Calculated properties

HSE06 predicts that B2 rhodium aluminide in #221 (-1% isotropic strain within the (110) plane) has a density of states within about 0.2 eV of the Fermi energy of 0.170 states/eV per atom, a mean magnitude of the group velocity on the Fermi surface of 8.012 10⁵ m/s, a strain energy of 3.441 meV atom⁻¹ and a ⟨σ∥⟩ (tension positive) of -4.416 GPa.
HISS gives L12 ZrAl3 in Pm-3m (at 12 GPa) a density of states within about 0.2 eV of the Fermi energy of 0.403 states/eV per atom and a mean magnitude of the group velocity on the Fermi surface of 7.836 10⁵ m/s.
PET-MAD-S 1.6 (machine-learned potential) predicts that CuRu2Ti3 in #123 has a Voigt–Reuss–Hill shear modulus of 68.16 GPa, an E_VRH of 175.7 GPa, a single-crystal elastic constant C11 of 249.5 GPa, a single-crystal elastic constant C12 of 84.89 GPa, a single-crystal elastic constant C13 of 96.96 GPa and a single-crystal elastic constant C33 of 196.9 GPa.
PBEsol gives CdAgPt2In2 in P-4m2 a single-crystal elastic constant C33 of 120.7 GPa, a single-crystal elastic constant C44 of 9.21 GPa, a VRH Poisson's ratio of 0.449, a longitudinal sound velocity vl (polycrystalline) of 3.307 km/s, a transverse acoustic velocity vT in polycrystalline form of 1.004 km/s and a Debye temperature ΘD from the average sound velocity of 123.7 K.